Simulation summary

Within DFT-HSE06, a regular Ge-O bond near the interface of GeO2 on Ge(001) (1.4 Å into the amorphous GeO2 from interface 1, total charge 0, reaction: among the atoms of Ge-O + H2O, a step that breaks Ge-O and O-H and forms Ge-O and O-H) (remark: one path at one site in one model; not checked against measurements) is found to have an energy of the initial state relative to the neutral site alone and H2O in the gas of -0.01 eV and an energy of the final state relative to the neutral site alone and H2O in the gas of 0.29 eV.

an O vacancy near the interface of HfO2/SiO2 on Si(001) (model 2) (2.6 Å into the amorphous SiO2 from interface 1, the upper (001) face of Si against SiO2, total charge 0, reaction: Si-Si + H2O → Si-OH + H-Si) was studied in r²SCAN+rVV10 (remark: one path at one site in one model; may include a change elsewhere in the stack; not checked against measurements), where its energy of the initial state relative to the neutral site alone and H2O in the gas equals -0.42 eV, its energy of the transition state relative to the neutral site alone and H2O in the gas equals 0.53 eV and its energy of the final state relative to the neutral site alone and H2O in the gas equals -2.92 eV.

an intact Si–O bond close to the interface of SiO2 on Si0.75Ge0.25(001) strained to the Si lattice (0.8 Å into the amorphous SiO2 from interface 1, total charge 0, reaction: Si-O + H2O → Si-OH + H-O) was studied in DFT-r2SCAN (remark: one path at one site in one model; the bonds that change differ from those named; not checked against measurements), where its energy of the initial state relative to the neutral site alone and H2O in the gas equals -0.21 eV, its energy of the transition state relative to the neutral site alone and H2O in the gas equals 1.87 eV and its energy of the final state relative to the neutral site alone and H2O in the gas equals 1.36 eV.